First-principles data

According to r2SCAN meta-GGA, hexagonal close-packed yttrium has a mean density of states in a window of roughly ±0.2 eV centred on E_F of 1.876 states/eV per atom and an avg. Fermi velocity v_F of 2.779 10⁵ m/s. According to DFT (PBEsol), Sn4AuGd2 in P-4m2 (in the Gd2AuBi4 lattice) (remark: doubtful) has a mean density of states in a window of roughly ±0.2 eV centred on E_F of 0.588 states/eV per atom and a spin polarization near the Fermi level of -29.59 %. At the revTPSS level, Pb2LuAsS6 in P4/mmm shows a mean density of states in a window of roughly ±0.2 eV centred on E_F of 0.703 states/eV per atom. According to DFT-LDA, Ni2LaGe2 in I4/mmm (uniaxial strain ∥ [001]: +1%) has a mean density of states in a window of roughly ±0.2 eV centred on E_F of 0.789 states/eV per atom. According to r2SCAN meta-GGA, rock-salt InP in Fm-3m has a mean density of states in a window of roughly ±0.2 eV centred on E_F of 0.510 states/eV per atom, an avg. Fermi velocity v_F of 6.904 10⁵ m/s, a polycrystalline shear modulus in the Voigt-Reuss-Hill approximation of 41.12 GPa, a polycrystalline Young's modulus (Hill) of 106.2 GPa, an elastic stiffness constant C11 of 158.2 GPa and an elastic stiffness constant C12 of 47.89 GPa. Measurements on InP (F-43m) find a shear modulus of 34 GPa and a Young's modulus of 89 GPa. According to r2SCAN meta-GGA, TiTaRu2 in P4/mmm has a mean density of states in a window of roughly ±0.2 eV centred on E_F of 0.724 states/eV per atom and an avg. Fermi velocity v_F of 3.138 10⁵ m/s. At the DFT-LDA level, TiS2 in P-3m1 shows a mean density of states in a window of roughly ±0.2 eV centred on E_F of 0.211 states/eV per atom and an avg. Fermi velocity v_F of 3.944 10⁵ m/s. At the WC level, an atomically thin sheet of NbHfSe4 shows a mean density of states in a window of roughly ±0.2 eV centred on E_F of 0.400 states/eV per atom.